First-principles data

Within HSE06-D3(BJ)//r2SCAN+rVV10, the reaction O-Ta(NMe2)4* + H → O-Ta(NMe2)3* + HNMe2 (ligand's removal by a hydrogen atom; following O-H* + Ta(NMe2)5 → O-Ta(NMe2)4* + HNMe2; the grafted Ta is bonded to one O of the surface) on α-cristobalite SiO$_2$(101) surface with a single-silanol density of 4.9 nm⁻² (1.63 nm² simulation cell) (remark: not checked against measurements; an electron probably moves on adsorption; the surface has already gained unpaired spins) is found to have an activation energy with respect to the adsorbed reactant of 0.28 eV. Within rev-vdW-DF2//r2SCAN+rVV10, the reaction Si-H* + MoCl5 → Si-MoCl4* + HCl (ligand exchange on a hydrogen-ended surface) on H-terminated Si(100)-(2×1) with one H per dimer atom (1.18 nm² simulation cell) (remark: not checked against measurements) is found to have an activation energy with respect to the adsorbed reactant of 0.73 eV, an E$_{TS}$ relative to separated reactants of 0.03 eV, a reverse barrier from the adsorbed products of 0.44 eV and an overall energy barrier including desorption (largest rise from any state to a later one) of 0.73 eV.